DFT results

dication [Ru(NO3)(H2O)5]²⁺ in water, octahedral, doublet, ligand bound by 1 O; ligand, in any protonation state: nitrate
functional: B3LYP-D4/C-PCM with 12 explicit outer waters
mean bond length from Ru to the ligand's O: 2.050 Å
mean bond length from Ru to water: 2.054 Å
number of hydrogen bonds donated to the outer waters: 9
number of hydrogen bonds accepted from the outer waters: 3